Computed values

[DFT (PBEsol)] Mn2ZnGa (space group #123), Ga-site Sn, 1 out of 8: substitution energy E_sub = 0.69 eV